DFT results

According to HSE, tetragonal Li₂PbCd₁₃Se₁₆ (I4̄2m) has a computed band gap of 0.84 eV.
At the r²SCAN level, Ba4Nb9HO16 (Cmmm) shows a volume of 13.5 Å³ per atom.
According to r²SCAN, hexagonal Ti₂AlO (P6₃/mmc) (without spin polarization) has a density of 4.50 g/cm³, a cohesive energy of 5.55 eV/atom and a states at Fermi level of 0.596 per eV per atom.
According to r²SCAN, hexagonal Y₆Ge₁₇ (P6̄2m) has a density of 5.70 g/cm³, an energy above competing phases of 97 meV/atom and a states at Fermi level of 0.27 per eV per atom.
According to r2SCAN+rVV10, Al3SbAs2 (Imm2) has a formation energy of -0.46 eV per atom.
At the r²SCAN level, orthorhombic SrCu₂O₂ (Immm) shows a density of 4.12 g/cm³, an energy above competing phases of 139 meV/atom and a cohesive energy of 4.47 eV/atom. Experiment gives SrCu2O2 (I41/amd) a density of 5.54 g/cm³ (single crystal, X-ray density, X-ray diffraction).
According to HSE, orthorhombic LiSr₄BiTe₃ (Pbcm) has a computed band gap of 1.81 eV.
According to r²SCAN, orthorhombic AgPd₂GaSe₄ (Pmmn) has a bulk modulus of 62 GPa.
At the r2SCAN, against HSE06's band edges level, the Hᵢ defect in monoclinic MgZn₂Be₂Te₅ (C2) shows a defect's donor level, below the conduction-band bottom of 1.98 eV, a defect's acceptor level, above the valence-band top of 0.93 eV, a defect's deepest level, from the nearer band edge of 0.93 eV and a formation energy of interstitial H⁺ at the valence-band top of 1.08 eV.
According to r²SCAN, the hexagonal LiFeIr₃Al (101̄0) surface (P6̄) has a surface energy of 2.27 J/m².
According to HSE, tetragonal Tl₂CdSiS₄ (I4̄2m) has a computed least direct gap of 1.72 eV and a computed band gap with spin-orbit coupling of 1.45 eV.
According to r²SCAN, tetragonal TiNi₁₅Cu₁₄H₁₆ (P4) has a volume of 8.0 Å³ per atom.